Calculated properties

crystal	case	method	remark	thermodynamic threshold energy at 0 K [eV]
gas-phase ion-pair formation e⁻ + Zn(OH)(hfac) → Zn(OH)⁺ + hfac⁻ + e⁻	hfac: hexafluoroacetylacetonato	r²SCAN-D4//ωB97X-D3(BJ)	not checked against measurements	9.04